Computed values

## triclinic lithium copper tungsten oxide (Li2CuW2O8) [P-1, No. 2], temperature: 300 K
r2SCAN results
median free path (heat carriers): 28 nm
median speed (heat carriers): 2.6 km/s
median lifetime (heat carriers): 10 ps

## hexagonal cesium copper chloride (CsCuCl3) [P6122, No. 178]
r2SCAN+rVV10 and HSE06 results
static dielectric constant: 6.6

## tetragonal strontium rhodium germanide (SrRhGe3) [I4mm, No. 107], temperature: 600 K
r2SCAN results
median free path (heat carriers): 6.7 nm
median speed (heat carriers): 2.1 km/s
median lifetime (heat carriers): 3.0 ps

## monoclinic FeCH3PO3·H2O [P21, No. 4]
r2SCAN+rVV10 results
vibrational free energy (50 K): 177 meV/atom
vibrational free energy (100 K): 176 meV/atom
vibrational free energy (200 K): 169 meV/atom
vibrational free energy (298 K): 158 meV/atom
vibrational free energy (600 K): 96 meV/atom
vibrational free energy (1000 K): -27 meV/atom